DFT results

Formula	Symmetry	Case	Functional	Work function [eV]
CaS2O6	-	Na substituting for Ca in a sheet, 1 in 4	r²SCAN	8.13
Y2HfRh2	P4/mbm	(100) surface, 13.9 Å film	v2-sregTM	3.35
TaTi2SiC4	P3m1	(11-20) surface, 8.2 Å film	AM05	3.19
SrLa3Zn2	P4/mmm	(101) surface, 14.5 Å film	r²SCAN	3.04